Simulation summary

Q: What does r2SCAN+SOC give for a (001)-oriented surface of Ag3Au2 (C2/m, No. 12) (13.6 Å film)?
A: The work function φ is 4.23 eV.

Q: What does SOGGA give for the (100) surface of Ti2IrGe2 (P4/mnc) (6.4 Å film)?
A: The work function φ is 3.83 eV.

Q: What does SOGGA give for the (10-10) surface of LaScNi2Ga2 (P-3m1) (7.4 Å film) (remark: doubtful: the cells may differ in a second way, such as a distortion that only some of them made, so their differences needn't come from the stated change)?
A: The work function φ is 3.11 eV.

Task: estimate the MS1 result for a (001) film of LaIrGe (about 10 Å thick (on the ordered crystal's own axes), with Y for the outermost La).
Answer: work function φ 3.84 eV

Q: What does HSE06 hybrid DFT give for a (100)-oriented surface of Ni8Mo (I4/mmm, No. 139) (3.7 Å film) (remark: doubtful)?
A: The work function φ is 4.46 eV.

Q: What does r2SCAN meta-GGA give for a (110)-oriented surface of ZnAuPd2 (Fm-3m, No. 225) (8.8 Å film)?
A: The work function φ is 4.97 eV.

Task: estimate the DFT (PBEsol) result for a (110)-oriented surface of Cr2WV (Fm-3m, No. 225) (6.2 Å film).
Answer: work function φ 4.92 eV

Q: What does r2SCAN meta-GGA give for a (11-20)-oriented surface of Cu2AsCl (P3m1, No. 156) (10.0 Å film)?
A: The work function φ is 5.31 eV.